DFT results

1. a free-standing (-101) film of 8 cation layers cut from monoclinic (P21/c) ZrO2, with 1 HCl taken up on each face per 35 Å² cell: r²SCAN+rVV10 (remark: not checked against measurements) surface stress f_xx (x along the 5.23 Å cell edge, tensile > 0) 0.66 N/m, in-plane surface stress normal to the 5.23 Å lattice vector (positive = tensile) 2.36 N/m, absolute shear surface stress along the 5.23 Å lattice vector 0.01 N/m